Mo3TiZr2N6 [P312], C(N) center, on 1 of 18 sublattice sites; DFT (PBEsol); substitution energy E_sub: 1.80 eV
monoclinic As2Te3, Cd(Te) center (site 3 of 3), on 1 of 18 sublattice sites; rVV10; substitution energy E_sub: 0.56 eV
Mo2Si [I4/mcm], Nb(Mo) center, on 1 of 16 sublattice sites; r2SCAN meta-GGA; substitution energy E_sub: -0.47 eV
TiSi2-type Al2Ru, Be(Al) center, on 1 of 32 sublattice sites; DFT (PBEsol); substitution energy E_sub: 0.95 eV
Hf5S3Se5Te2 [P3m1], P substituting for Se (site 2 of 5), 1 in 15; rVV10; substitution energy E_sub: 1.14 eV
Heusler NbCo2Al [Fm-3m], In substituting for Nb, 1 in 8; DFT (PBEsol); substitution energy E_sub: 0.93 eV
gamma-AlTi [P4/mmm], Y(Ti) center, on 1 of 16 sublattice sites; DFT (PBEsol); substitution energy E_sub: 0.91 eV
LiIrSn4 [Fmmm], Ag substituting for Li, 1 in 4; DFT (PBEsol); substitution energy E_sub: 1.19 eV
AuPSe4 [P-1], Te(Se) center (site 3 of 4), on 1 of 24 sublattice sites; SG4 (remark: doubtful: it includes the strain energy of another functional's geometry); substitution energy E_sub: 0.32 eV
CuYMg4 [Cmmm], Pb(Mg) center (site 2 of 6), on 1 of 32 sublattice sites; r2SCAN+SOC (remark: doubtful: it includes the strain energy of another functional's geometry); substitution energy E_sub: -0.74 eV
AlWC2 [P3m1], N(C) center (next to 1 Al and 3 W), on 1 of 18 sublattice sites; BLYP (remark: doubtful: it includes the strain energy of another functional's geometry); substitution energy E_sub: -1.27 eV
Pd4LaCa3 [P4/mmm], Sr(La) center, on 1 of 4 sublattice sites; PET-MAD-S 1.6 (machine-learned potential); substitution energy E_sub: 0.45 eV
Zn3CdCsAs3 [Pmm2], Ga(Zn) center (site 2 of 3), on 1 of 12 sublattice sites; DFT (PBEsol) (remark: doubtful); substitution energy E_sub: 0.16 eV
Ga7Hf [Fm-3m], Pb(Ga) center (next to 12 Ga), on 1 of 28 sublattice sites; HSE06 hybrid DFT (remark: doubtful: it includes the strain energy of another functional's geometry); substitution energy E_sub: 0.78 eV
InAlBP3 [P3m1], As substituting for P (next to 1 B), 1 in 27; DFT (PBEsol); substitution energy E_sub: 0.57 eV
MoHf3C4 [P-1], Si(C) center (next to 5 Hf and 1 Mo), on 1 of 16 sublattice sites; r2SCAN+SOC (remark: doubtful: it includes the strain energy of another functional's geometry); substitution energy E_sub: 3.46 eV